Simulation summary

zinc blende SiSn, neutral vacant Si site, 32-atom cell, Si-rich growth conditions; DFT (PBEsol); defect formation enthalpy ΔHf: 1.84 eV
Ti2CN (Imm2), substitutional O on the N site, 12.5% O-doped; DFT (PBE) (remark: doubtful); average DOS within approximately ±0.4 eV of the Fermi level: 0.623 states/eV per atom